DFT results

| formula | space group | theory | remark | result |
|---|---|---|---|---|
| Fe6C | P-3m1, no. 164 | r2SCAN | - | largest atomic moment 2.57 μB; magnetisation 2.33 T; size of the spin polarisation at Fermi level 49 %; lead of parallel spins over the best other order 91 meV per magnetic atom |
| Ni4CoMn3 | C2/m, no. 12 | r2SCAN | - | largest atomic moment 3.54 μB; magnetisation 0.89 T; size of the spin polarisation at Fermi level 59 %; lead of parallel spins over the best other order -32 meV per magnetic atom |
| CuIrO2 | C2/m | r2SCAN | - | largest atomic moment 0.49 μB; magnetisation 0.03 T; size of the spin polarisation at Fermi level 5 %; lead of parallel spins over the best other order -33 meV per magnetic atom |
| Ru3Sr5 | P-3, no. 147 | r2SCAN | the magnetic order is undecided | largest atomic moment 0.11 μB; magnetisation 0.02 T; size of the spin polarisation at Fermi level 11 % |
| NiAgY2O5 | P3, no. 143 | r2SCAN+U | the magnetic order is undecided | largest atomic moment 1.66 μB; magnetisation 0.10 T; size of the spin polarisation at Fermi level 100 %; lead of parallel spins over the best other order 0.0 meV per magnetic atom |
| BaAu2NbS4 | Cm | r2SCAN | - | largest atomic moment 0.24 μB; magnetisation 0.00 T; size of the spin polarisation at Fermi level 12 % |
| Nb2La3Ge2 | Cmcm, no. 63 | r2SCAN | the magnetic order is undecided | largest atomic moment 0.16 μB; magnetisation 0.01 T; size of the spin polarisation at Fermi level 4 % |
| Pt3NiCoMo2 | Cmcm, no. 63 | r2SCAN | the magnetic order is undecided | largest atomic moment 2.18 μB; magnetisation 0.00 T; size of the spin polarisation at Fermi level 0.00 %; lead of parallel spins over the best other order 0.0 meV per magnetic atom |